Relaxed structures from a DFT study of interstitial He at the C core of the 90° Shockley partial in SiC (F-43m)

They can include metastable forms and reference structures, such as a clean host or a free molecule. Learned potentials proposed many of the starting structures, and made any amorphous part.

The defect in the perfect supercell (C288HeSi288), relaxed in r2SCAN:
577
Lattice="16.0065 -15.0911 0 16.0065 15.0911 0 0 0 12.3218" pbc="T T T"
C 16.004 -13.205 0
Si 17.782 -12.577 0.001
C 12.448 -10.689 0
C 17.778 -10.691 0.002
Si 14.226 -10.061 0
Si 19.552 -10.061 0.006
C 8.893 -8.174 0
C 14.227 -8.175 0
C 19.559 -8.175 0.002
Si 10.671 -7.546 0
Si 16.005 -7.546 0
Si 21.337 -7.542 0.001
C 10.671 -5.66 0
C 16.006 -5.659 0
C 21.341 -5.654 0.002
Si 7.114 -5.031 0
Si 12.45 -5.031 0
Si 17.785 -5.03 0
Si 23.117 -5.019 0.006
C 7.114 -3.144 0
C 12.45 -3.145 0
C 17.785 -3.144 0
C 23.119 -3.136 0.002
C 28.457 -3.142 0
Si 3.557 -2.516 0
Si 8.893 -2.516 0
Si 14.228 -2.516 0
Si 19.563 -2.514 0.001
Si 24.899 -2.511 0.001
C 3.556 -0.63 0
C 8.893 -0.63 0
C 14.229 -0.629 0
C 19.564 -0.628 0
C 24.899 -0.626 0
C 30.234 -0.628 0
Si -0.001 0 0
Si 5.335 -0.002 0
Si 10.672 -0.003 0.001
Si 16.007 0 0
Si 21.342 0.002 0
Si 26.678 0.002 0
C 5.332 1.883 0
C 10.673 1.882 0.003
C 16.007 1.886 0
C 21.342 1.888 0
C 26.677 1.887 0
Si 7.112 2.511 0.003
Si 12.451 2.514 0.001
Si 17.786 2.516 0
Si 23.12 2.516 0
Si 28.455 2.516 0
C 7.106 4.391 0.013
C 12.454 4.401 0.002
C 17.786 4.402 0
C 23.121 4.402 0
Si 8.92 5.011 0.047
Si 14.231 5.03 0.001
Si 19.564 5.031 0
Si 24.899 5.031 0
C 8.9 6.928 0.013
C 14.23 6.917 0
C 19.564 6.917 0
Si 10.674 7.549 0.003
Si 16.008 7.546 0
Si 21.343 7.546 0
C 10.673 9.436 0
C 16.007 9.432 0
C 21.342 9.432 0
Si 12.451 10.063 0
Si 17.785 10.061 0
C 17.785 11.947 0
Si 14.228 12.577 0
Si 15.116 -12.576 1.541
C 15.114 -10.69 1.541
C 20.448 -10.69 1.542
Si 11.559 -10.061 1.54
Si 16.892 -10.061 1.542
C 11.56 -8.175 1.54
C 16.893 -8.174 1.541
C 22.231 -8.174 1.54
Si 8.003 -7.545 1.54
Si 13.338 -7.546 1.54
Si 18.672 -7.545 1.542
C 8.004 -5.659 1.54
C 13.339 -5.66 1.54
C 18.674 -5.658 1.541
C 24.008 -5.654 1.542
Si 9.782 -5.031 1.54
Si 15.117 -5.031 1.54
Si 20.452 -5.028 1.542
Si 25.788 -5.028 1.54
C 4.447 -3.144 1.54
C 9.782 -3.145 1.54
C 15.118 -3.144 1.54
C 20.452 -3.141 1.541
C 25.788 -3.142 1.541
Si 6.225 -2.516 1.54
Si 11.561 -2.517 1.54
Si 16.896 -2.515 1.54
Si 22.23 -2.511 1.542
Si 27.567 -2.514 1.54
C 0.889 -0.629 1.54
C 6.225 -0.63 1.54
C 11.562 -0.631 1.541
C 16.896 -0.629 1.54
C 22.231 -0.626 1.541
C 27.567 -0.628 1.54
Si 2.667 0 1.54
Si 8.004 -0.003 1.541
Si 13.34 -0.001 1.54
Si 18.674 0.001 1.54
Si 24.009 0.002 1.541
Si 29.345 0 1.54
C 2.666 1.886 1.541
C 8.006 1.883 1.542
C 13.341 1.885 1.541
C 18.675 1.887 1.54
C 24.009 1.888 1.54
C 29.344 1.886 1.54
Si 4.444 2.515 1.54
Si 9.786 2.505 1.546
Si 15.119 2.515 1.54
Si 20.453 2.516 1.54
Si 25.788 2.516 1.54
C 15.12 4.401 1.541
C 20.453 4.402 1.54
C 25.788 4.402 1.54
Si 6.222 5.028 1.544
Si 11.572 5.03 1.546
Si 16.898 5.031 1.54
Si 22.232 5.031 1.54
C 11.565 6.916 1.543
C 16.897 6.917 1.54
C 22.232 6.917 1.54
Si 8.005 7.549 1.544
Si 13.342 7.546 1.541
Si 18.675 7.546 1.54
C 13.34 9.432 1.54
C 18.675 9.432 1.54
Si 15.118 10.061 1.54
Si 20.453 10.061 1.54
C 15.118 11.947 1.54
Si 16.896 12.576 1.54
C 9.797 4.391 1.563
C 16.006 -13.205 3.081
Si 17.784 -12.576 3.081
C 12.448 -10.69 3.081
C 17.782 -10.69 3.081
Si 14.226 -10.061 3.081
Si 19.561 -10.06 3.082
C 8.892 -8.174 3.08
C 14.227 -8.175 3.081
C 19.562 -8.174 3.081
Si 10.671 -7.546 3.081
Si 16.005 -7.545 3.081
Si 21.342 -7.545 3.08
C 10.671 -5.66 3.08
C 16.006 -5.659 3.081
C 21.341 -5.658 3.081
Si 7.114 -5.031 3.081
Si 12.45 -5.032 3.08
Si 17.784 -5.03 3.081
Si 23.119 -5.028 3.082
C 7.114 -3.144 3.081
C 12.45 -3.146 3.08
C 17.785 -3.143 3.081
C 23.12 -3.141 3.081
C 28.456 -3.144 3.08
Si 3.557 -2.515 3.081
Si 8.893 -2.517 3.081
Si 14.229 -2.516 3.08
Si 19.563 -2.514 3.081
Si 24.898 -2.514 3.081
C 3.557 -0.629 3.081
C 8.894 -0.631 3.081
C 14.229 -0.63 3.08
C 19.563 -0.627 3.081
C 24.898 -0.628 3.081
C 30.234 -0.629 3.081
Si 0 0 3.081
Si 5.336 0 3.08
Si 10.673 -0.005 3.082
Si 16.007 0 3.08
Si 21.341 0.002 3.081
Si 26.677 0.001 3.081
C 5.336 1.887 3.08
C 10.675 1.881 3.084
C 16.008 1.886 3.08
C 21.342 1.888 3.081
C 26.677 1.887 3.081
Si 7.115 2.514 3.081
Si 12.453 2.513 3.081
Si 17.786 2.516 3.08
Si 23.12 2.516 3.081
Si 28.455 2.515 3.081
C 7.115 4.401 3.083
C 12.457 4.4 3.084
C 17.787 4.402 3.08
C 23.12 4.402 3.08
Si 8.893 5.03 3.089
Si 14.233 5.03 3.082
Si 19.565 5.031 3.08
Si 24.899 5.031 3.081
C 8.893 6.916 3.083
C 14.231 6.917 3.081
C 19.564 6.917 3.08
Si 10.672 7.545 3.081
Si 16.009 7.546 3.081
Si 21.343 7.546 3.08
C 10.671 9.432 3.08
C 16.007 9.432 3.081
C 21.343 9.432 3.081
Si 12.45 10.061 3.08
Si 17.786 10.061 3.081
C 17.785 11.947 3.081
Si 14.228 12.576 3.08
Si 15.116 -12.576 4.621
C 15.115 -10.69 4.621
C 20.452 -10.689 4.621
Si 11.559 -10.061 4.621
Si 16.893 -10.061 4.621
C 11.56 -8.175 4.621
C 16.895 -8.174 4.621
C 22.23 -8.174 4.621
Si 8.003 -7.545 4.621
Si 13.338 -7.546 4.621
Si 18.673 -7.545 4.621
C 8.004 -5.659 4.621
C 13.339 -5.66 4.621
C 18.673 -5.658 4.621
C 24.009 -5.658 4.621
Si 9.782 -5.031 4.621
Si 15.117 -5.03 4.621
Si 20.452 -5.029 4.621
Si 25.788 -5.03 4.621
C 4.447 -3.144 4.621
C 9.783 -3.146 4.621
C 15.117 -3.144 4.621
C 20.452 -3.143 4.621
C 25.788 -3.143 4.621
Si 6.225 -2.515 4.621
Si 11.562 -2.518 4.621
Si 16.896 -2.515 4.621
Si 22.23 -2.513 4.621
Si 27.567 -2.515 4.621
C 0.889 -0.629 4.621
C 6.225 -0.629 4.621
C 11.563 -0.633 4.621
C 16.896 -0.629 4.621
C 22.23 -0.627 4.621
C 27.566 -0.629 4.621
Si 2.668 0 4.621
Si 8.004 -0.002 4.621
Si 13.341 -0.002 4.621
Si 18.674 0.001 4.621
Si 24.009 0.001 4.621
Si 29.345 0 4.621
C 2.667 1.887 4.621
C 8.005 1.885 4.621
C 13.342 1.884 4.621
C 18.675 1.887 4.621
C 24.009 1.887 4.621
C 29.344 1.886 4.621
Si 4.446 2.516 4.621
Si 9.784 2.512 4.621
Si 15.12 2.515 4.621
Si 20.453 2.517 4.621
Si 25.788 2.516 4.621
C 9.786 4.399 4.621
C 15.122 4.401 4.621
C 20.453 4.403 4.621
C 25.788 4.402 4.621
Si 6.224 5.031 4.621
Si 11.564 5.03 4.621
Si 16.899 5.031 4.621
Si 22.232 5.031 4.621
C 11.562 6.916 4.621
C 16.898 6.917 4.621
C 22.232 6.917 4.621
Si 8.003 7.546 4.621
Si 13.341 7.545 4.621
Si 18.676 7.546 4.621
C 13.339 9.432 4.621
C 18.675 9.432 4.621
Si 15.118 10.061 4.621
Si 20.453 10.061 4.621
C 15.117 11.947 4.621
Si 16.896 12.576 4.621
C 16.006 -13.205 6.161
Si 17.784 -12.576 6.161
C 12.448 -10.69 6.161
C 17.783 -10.689 6.16
Si 14.226 -10.061 6.161
Si 19.561 -10.06 6.16
C 8.892 -8.174 6.161
C 14.227 -8.175 6.161
C 19.562 -8.174 6.161
Si 10.671 -7.546 6.161
Si 16.005 -7.545 6.161
Si 21.342 -7.545 6.162
C 10.671 -5.66 6.161
C 16.006 -5.659 6.161
C 21.341 -5.658 6.161
Si 7.114 -5.031 6.161
Si 12.45 -5.032 6.161
Si 17.784 -5.03 6.161
Si 23.119 -5.028 6.16
C 7.114 -3.144 6.161
C 12.45 -3.146 6.161
C 17.785 -3.143 6.161
C 23.12 -3.141 6.16
C 28.456 -3.144 6.161
Si 3.557 -2.515 6.161
Si 8.893 -2.517 6.161
Si 14.229 -2.516 6.161
Si 19.563 -2.514 6.161
Si 24.898 -2.514 6.161
C 3.557 -0.629 6.161
C 8.894 -0.631 6.16
C 14.229 -0.63 6.161
C 19.563 -0.627 6.161
C 24.898 -0.628 6.161
C 30.234 -0.629 6.161
Si 0 0 6.161
Si 5.336 0 6.161
Si 10.673 -0.004 6.16
Si 16.007 0 6.161
Si 21.341 0.002 6.161
Si 26.677 0.001 6.161
C 5.336 1.887 6.161
C 10.675 1.881 6.158
C 16.008 1.886 6.161
C 21.342 1.888 6.161
C 26.677 1.887 6.161
Si 7.115 2.514 6.16
Si 12.453 2.513 6.16
Si 17.786 2.516 6.161
Si 23.12 2.516 6.161
Si 28.455 2.515 6.161
C 7.115 4.401 6.159
C 12.456 4.4 6.158
C 17.787 4.402 6.161
C 23.12 4.402 6.161
Si 8.893 5.03 6.153
Si 14.233 5.03 6.16
Si 19.565 5.031 6.161
Si 24.899 5.031 6.161
C 8.893 6.916 6.159
C 14.231 6.917 6.16
C 19.564 6.917 6.161
Si 10.672 7.545 6.16
Si 16.009 7.546 6.161
Si 21.343 7.546 6.161
C 10.671 9.432 6.161
C 16.008 9.432 6.161
C 21.343 9.432 6.161
Si 12.45 10.061 6.161
Si 17.786 10.061 6.161
C 17.785 11.947 6.161
Si 14.228 12.576 6.161
Si 15.116 -12.576 7.701
C 15.114 -10.69 7.7
C 20.448 -10.69 7.7
Si 11.559 -10.061 7.701
Si 16.892 -10.061 7.7
C 11.56 -8.175 7.701
C 16.893 -8.174 7.7
C 22.231 -8.174 7.702
Si 8.003 -7.545 7.701
Si 13.338 -7.546 7.701
Si 18.672 -7.545 7.7
C 8.004 -5.659 7.701
C 13.339 -5.66 7.701
C 18.674 -5.659 7.701
C 24.009 -5.655 7.7
Si 9.782 -5.031 7.701
Si 15.117 -5.031 7.701
Si 20.452 -5.028 7.7
Si 25.788 -5.028 7.701
C 4.447 -3.144 7.701
C 9.782 -3.145 7.701
C 15.118 -3.144 7.702
C 20.452 -3.142 7.7
C 25.788 -3.142 7.701
Si 6.225 -2.516 7.701
Si 11.561 -2.517 7.701
Si 16.896 -2.515 7.701
Si 22.23 -2.511 7.699
Si 27.567 -2.514 7.701
C 0.889 -0.629 7.701
C 6.225 -0.629 7.701
C 11.562 -0.631 7.701
C 16.896 -0.629 7.702
C 22.231 -0.626 7.7
C 27.566 -0.628 7.701
Si 2.667 0 7.701
Si 8.004 -0.003 7.7
Si 13.34 -0.001 7.701
Si 18.674 0.001 7.701
Si 24.009 0.002 7.701
Si 29.345 0 7.701
C 2.666 1.886 7.701
C 8.006 1.883 7.699
C 13.341 1.885 7.701
C 18.675 1.887 7.701
C 24.009 1.888 7.701
C 29.344 1.886 7.701
Si 4.445 2.515 7.701
Si 9.786 2.504 7.696
Si 15.119 2.515 7.701
Si 20.453 2.516 7.701
Si 25.788 2.516 7.701
C 9.797 4.391 7.679
C 15.12 4.401 7.701
C 20.453 4.402 7.701
C 25.788 4.402 7.701
Si 6.222 5.028 7.698
Si 11.572 5.03 7.696
Si 16.898 5.031 7.701
Si 22.232 5.031 7.701
C 11.565 6.916 7.699
C 16.897 6.917 7.701
C 22.232 6.917 7.701
Si 8.005 7.549 7.698
Si 13.342 7.546 7.7
Si 18.675 7.546 7.701
C 13.34 9.432 7.701
C 18.675 9.432 7.701
Si 15.118 10.061 7.701
Si 20.453 10.061 7.701
C 15.118 11.947 7.701
Si 16.896 12.576 7.701
C 16.004 -13.205 9.241
Si 17.782 -12.577 9.241
C 12.448 -10.689 9.241
C 17.778 -10.691 9.24
Si 14.226 -10.061 9.241
Si 19.552 -10.061 9.236
C 8.893 -8.174 9.242
C 14.227 -8.175 9.241
C 19.559 -8.175 9.24
Si 10.671 -7.546 9.242
Si 16.005 -7.546 9.241
Si 21.337 -7.542 9.241
C 10.671 -5.66 9.242
C 16.006 -5.659 9.242
C 21.341 -5.654 9.24
Si 7.114 -5.031 9.241
Si 12.45 -5.031 9.242
Si 17.785 -5.03 9.242
Si 23.117 -5.019 9.236
C 7.114 -3.144 9.241
C 12.45 -3.145 9.242
C 17.785 -3.144 9.242
C 23.119 -3.137 9.24
C 28.457 -3.142 9.241
Si 3.557 -2.516 9.241
Si 8.893 -2.516 9.242
Si 14.228 -2.516 9.242
Si 19.563 -2.514 9.241
Si 24.899 -2.511 9.241
C 3.556 -0.63 9.241
C 8.893 -0.63 9.241
C 14.229 -0.629 9.242
C 19.564 -0.628 9.242
C 24.899 -0.626 9.241
C 30.234 -0.628 9.241
Si -0.001 -0.001 9.241
Si 5.335 -0.002 9.242
Si 10.672 -0.003 9.241
Si 16.007 0 9.242
Si 21.342 0.002 9.241
Si 26.678 0.002 9.241
C 5.332 1.883 9.242
C 10.674 1.882 9.239
C 16.007 1.886 9.242
C 21.342 1.888 9.241
C 26.677 1.887 9.241
Si 7.112 2.512 9.238
Si 12.451 2.514 9.24
Si 17.786 2.516 9.242
Si 23.12 2.516 9.241
Si 28.455 2.516 9.241
C 7.107 4.391 9.229
C 12.454 4.401 9.239
C 17.786 4.402 9.242
C 23.121 4.402 9.241
Si 8.92 5.011 9.195
Si 14.231 5.031 9.241
Si 19.564 5.031 9.242
Si 24.899 5.031 9.241
C 8.9 6.928 9.229
C 14.23 6.917 9.241
C 19.564 6.917 9.242
Si 10.674 7.549 9.238
Si 16.008 7.546 9.242
Si 21.343 7.546 9.241
C 10.673 9.436 9.242
C 16.007 9.432 9.241
C 21.342 9.432 9.241
Si 12.451 10.063 9.242
Si 17.785 10.061 9.241
C 17.785 11.947 9.241
Si 14.229 12.577 9.241
Si 15.116 -12.576 10.782
C 15.115 -10.69 10.782
C 20.424 -10.7 10.782
Si 11.56 -10.061 10.782
Si 16.892 -10.061 10.782
C 11.56 -8.175 10.782
C 16.894 -8.175 10.782
C 22.216 -8.163 10.782
Si 8.003 -7.545 10.782
Si 13.338 -7.546 10.782
Si 18.672 -7.546 10.782
Si 24.01 -7.487 10.782
C 8.004 -5.659 10.782
C 13.339 -5.66 10.782
C 18.674 -5.659 10.782
C 24.01 -5.628 10.782
Si 9.782 -5.031 10.782
Si 15.117 -5.031 10.782
Si 20.452 -5.028 10.782
Si 25.796 -5.02 10.782
C 4.446 -3.144 10.782
C 9.782 -3.145 10.782
C 15.118 -3.144 10.782
C 20.452 -3.142 10.782
C 25.79 -3.137 10.782
Si 6.225 -2.516 10.782
Si 11.561 -2.516 10.782
Si 16.896 -2.515 10.782
Si 22.23 -2.511 10.782
Si 27.569 -2.512 10.782
C 0.887 -0.63 10.782
C 6.225 -0.63 10.782
C 11.561 -0.63 10.782
C 16.896 -0.629 10.782
C 22.231 -0.626 10.782
C 27.567 -0.626 10.782
Si 2.665 -0.003 10.782
Si 8.004 0 10.782
Si 13.339 0 10.782
Si 18.674 0.001 10.782
Si 24.01 0.002 10.782
Si 29.346 0.001 10.782
C 2.662 1.882 10.782
C 8.004 1.886 10.782
C 13.34 1.886 10.782
C 18.675 1.887 10.782
C 24.01 1.888 10.782
C 29.345 1.887 10.782
Si 4.439 2.505 10.782
Si 9.786 2.511 10.782
Si 15.118 2.515 10.782
Si 20.453 2.516 10.782
Si 25.788 2.516 10.782
C 9.797 4.391 10.782
C 15.119 4.402 10.782
C 20.453 4.402 10.782
C 25.788 4.402 10.782
Si 6.17 5.011 10.782
Si 11.566 5.028 10.782
Si 16.897 5.031 10.782
Si 22.232 5.031 10.782
He 8.003 5.66 10.782
C 11.561 6.917 10.782
C 16.897 6.917 10.782
C 22.232 6.917 10.782
Si 13.339 7.545 10.782
Si 18.675 7.546 10.782
C 13.34 9.432 10.782
C 18.675 9.432 10.782
Si 15.118 10.061 10.782
Si 20.453 10.061 10.782
C 15.117 11.947 10.782
Si 16.895 12.575 10.782
